GGA-PBEsol predicts that ordered Au$_2$PbAs$_{1.5}$Sb$_{0.5}$ (Cm, no. 8) has an energy of formation of 0.10 eV per atom.

LDA predicts that a (110)-oriented surface of NiPtSi$_2$ (P4mm, no. 99) (film thickness 9.2 Å) (remark: doubtful: the cells may differ in a second way, such as a distortion that only some of them made, so their differences needn't come from the stated change) has a density of states within about 0.2 eV of the Fermi level of 0.205 states/eV per atom.

SevenNet-0 (machine-learned potential) predicts that a two-dimensional (2D) nanosheet of molybdenum(IV) telluride (MoTe$_2$) (P2$_1$/m, no. 11) (1-layer slab) (remark: doubtful: it includes the strain energy of another functional's geometry) has an energy of formation of -0.35 eV per atom.

optB88-vdW predicts that a neutral vacancy on the Si sublattice in silicon(IV) oxide (SiO$_2$) (Ima2, no. 46) (calculated in a cell of 48 atoms) (remark: doubtful) has a net spin moment of the cell of 0.000 μB and a largest spin moment on one atom of 0.767 μB.